{"compound": "Pt4Zn3Al", "space_group": "I4/mmm", "method": "HSE06", "single-crystal elastic constant C33 [GPa]": 262.7, "single-crystal elastic constant C44 [GPa]": 80.16, "Poisson's ratio (Voigt–Reuss–Hill average)": 0.313, "longitudinal wave velocity of the polycrystalline aggregate [km s⁻¹]": 4.537, "polycrystalline transverse sound velocity [km s⁻¹]": 2.369, "ΘD (elastic) [K]": 325.4}